Computed values

| Compound | Symmetry | Functional | Formation energy [eV per atom] |
|---|---|---|---|
| AlCsO₂ | Fd3̄m, No. 227 | r2SCAN | -2.77 |
| AlMn₂Si₂ | C2/m, No. 12 | r2SCAN | -0.16 |